{"compound": "*CH3CH(CH3)CH2C(CH3)CH3 → *CH3CH(CH3)CHC(CH3)CH3 + *H over Ru(0001)", "method": "optB88-vdW//rev-vdW-DF2", "remark": "not checked against measurements", "reaction energy with each species adsorbed separately [eV]": -0.42}
{"compound": "Hf0.5Zr0.5O2 (polar orthorhombic Pca2₁) doped with Ga on 6.25% of the cation sublattice and charge-balanced by vacancies on 1.56% of O sites", "system": "(001) layer under equibiaxial strain of -3%, one Hf15Zr15Ga2O63 special quasi-random cell, domain-wall-free polarization reversal through the tetragonal phase", "method": "HSE06 on r2SCAN+rVV10 geometries", "remark": "not checked against measurements", "switching barrier E_b [meV per formula unit]": 64.3}
{"compound": "oxygen vacancy (V_O) close to the interface between amorphous HfO2 and amorphous InGaZnO4", "system": "at a depth of 0.7 Å in amorphous InGaZnO4 from interface 1, with 1 Hf, 1 In and 1 Zn nearest neighbors, E_F = E_VBM of a-InGaZnO4, relative to molecular O2", "method": "DFT (r2SCAN)", "remark": "one site in one model; a nearby site is lower; a lower state of another sort isn't counted; not checked against measurements", "defect formation energy in charge state +1 [eV]": 2.78}
{"compound": "polar orthorhombic (Pca21) HfO2 with Mg on 3.12% of the cation sites and compensating vacancies on 1.56% of the O sites", "system": "(001) film at -3% biaxial strain, one quasi-random Hf31MgO63 cell, uniform polarization reversal with the polar and spacer layers swapping roles", "method": "DFT-LDA", "remark": "the same calculation in r2SCAN+rVV10 missed its lab check; real films switch at far lower fields", "forward intrinsic coercive field (maximum-slope estimate from the switching path) [MV/cm]": 15.7, "backward-switching intrinsic E_c, from the steepest gradient of the energy–polarization path [MV/cm]": 14.5}
{"compound": "gas-phase reaction ZrCp2Me2 + H2O → ZrCp2Me(OH) + CH4", "method": "ωB97M-V//PBE0-D3(BJ)", "remark": "not checked against measurements; the barrier from the reactants' complex may be much higher", "single-step enthalpy barrier at 298 K from separated reactants [kJ/mol]": 23.4, "ΔG‡ (298 K, 1 bar), one step, relative to separated reactants [kJ/mol]": 74, "ΔG‡ (500 K, 1 bar), one step, relative to separated reactants [kJ/mol]": 108, "ΔG‡ (700 K, 1 bar), one step, relative to separated reactants [kJ/mol]": 142}
{"compound": "C", "space_group": "Fd-3m", "system": "Ce on C's site", "method": "hybrid DFT (HSE06)", "nearest-neighbour distance d_NN of Ce (neighbour: C), charge -1 [Å]": 2.00, "displacement of Ce from the lattice site in charge state -1 [Å]": 0.06}
{"compound": "3rd TS of Si-O scission in SiO2 wet etching (etchant HCl, water solvent, cluster model Si(OSiH3)F2-OSiH3)", "system": "3 further explicit waters, etchant at 1 mol/L, its parts already together, associative path; at this point: Si-O breaks", "method": "B3LYP-D4/C-PCM", "d(Si–O) for the bond to the leaving group [Å]": 2.611, "magnitude of the unstable-mode frequency [cm-1]": 53}
{"compound": "Al substituting for Hf paired with an O vacancy at the 180° domain wall on (100) in polar orthorhombic (Pca2₁) HfO2", "system": "with the tetragonal pattern reversed and the polar layers in register, charge +1, defect at (0, 0, 0) and (0.25, -0.25, -0.25) of the non-polar parent's cell, 3-fold O site, one defect per 51 Å² of wall, wall moving with oxygen crossing the cation plane", "method": "LDA on r2SCAN+rVV10 geometries", "remark": "not checked against measurements", "E_b of the pristine domain wall (same wall area) [eV]": 0.124}
{"compound": "am-InGaZnO4", "system": "O atom (bonded to 1 In, 1 Ga and 1 Zn; 3.91 Å from the defect) at an O vacancy holding one H (charge -1; as H on metal; the missing O was bonded to 2 In and 1 Ga; nearest metals In at 1.9 Å, In at 2.5 Å, Ga at 3.1 Å, Ga at 3.7 Å and Ga at 3.8 Å)", "method": "HSE06 on r2SCAN geometries", "remark": "such values missed their lab check; a learned potential made the glass; it may ionize in a larger cell; metals trap two of the electrons, and in HSE06 such forms are almost never as stable as charge +1", "¹⁷O quadrupole coupling C_Q (eQV_zz/h) [MHz]": 4.47}
{"compound": "CF3COOH on OH-terminated 4H-SiC(0001), all top-layer Si dangling bonds capped by OH", "system": "coverage 1.02 × 10¹⁴ cm⁻², molecular state", "method": "r2SCAN+rVV10", "remark": "not checked against measurements; an idealized termination", "binding energy to the surface (negative if bound) [eV]": -0.72}
{"compound": "gaseous Rh(PF3)⁻", "system": "singlet, anion of: (trifluorophosphine)rhodium", "method": "ωB97X-D3(BJ)", "ZPVE [eV]": 0.257, "lowest harmonic vibrational frequency [cm-1]": 186, "highest harmonic frequency ω_max [cm-1]": 807}
{"compound": "model SiOCH: methylated a-SiO2, 2.8 Si-CH3 nm⁻², 1.4 OH nm⁻²", "system": "reaction O-H* + SiH3Me → O-SiH2Me* + H2 (SiH3Me = methylsilane), 1.45 nm² of surface per supercell", "method": "r2SCAN+rVV10", "remark": "one patch of a glass that a learned potential made; the slab may have a lower form", "H-H separation at the saddle point (bond formed in the reaction) [Å]": 1.18, "d_TS(Si–O) of the bond formed in the reaction [Å]": 1.93, "O–H separation at the saddle point for the bond that breaks [Å]": 1.10, "Si–H separation at the saddle point for the bond that breaks [Å]": 1.70, "lower limit of the transition-state imaginary frequency [cm-1]": 1007, "zero-point energy correction to the transition-state energy relative to the separated reactants [eV]": -0.05}
{"compound": "appearance of F⁺ from gaseous MoOF3 under electron impact (co-products: MoOF2 + 2 e⁻)", "method": "PBE0-D3(BJ)//ωB97X-D3(BJ)", "remark": "not checked against measurements", "reaction threshold energy from thermochemistry at 0 K [eV]": 21.99}
{"compound": "bare Ru(0001) versus amorphous HfO2 with 6.7 OH per nm²", "system": "initial uptake of bis(ethylcyclopentadienyl)ruthenium after the inhibitor (dimethylamino)trimethylsilane (100 Pa; a full layer wherever it stays), precursor at 10 Pa", "method": "transition-state theory on optB88-vdW//r2SCAN+rVV10 (no better than guessing on published processes)", "remark": "r2SCAN+rVV10 missed its lab check on sticking probabilities; first steps on ideal surfaces, not a film's selectivity; one patch of a glass that a learned potential made; this approach missed its lab check on selectivity; uptake on HfO2 is rough; uptake on Ru(0001) is rough", "log10 of the relative uptake rate on Ru(0001) versus HfO2 at 150 °C": 26.2, "log10 of the relative uptake rate on Ru(0001) versus HfO2 at 250 °C": 21.3}
{"compound": "dissociative electron attachment to gas-phase Rh(OH)3 forming OH⁻ and Rh(OH)2", "method": "ωB97M-V//ωB97X-D3(BJ)", "remark": "not checked against measurements", "reaction threshold energy from thermochemistry at 0 K [eV]": 0.83}
{"compound": "ZrN", "space_group": "Fm-3m", "system": "O randomly substituted for N, N-site fraction 6%, overall site fraction 2.9/100, no phonons, direction-averaged", "method": "r2SCAN + Kubo-Greenwood on PBEsol geometries", "remark": "not checked against measurements", "residual resistivity ρ_0 [micro-ohm cm]": 8.4, "residual resistivity per unit defect concentration [μΩ cm per % of sites]": 2.9}